PBEsol predicts that HfZr3Pd2 [P4mm] has an enthalpy of formation of -0.5 eV per atom.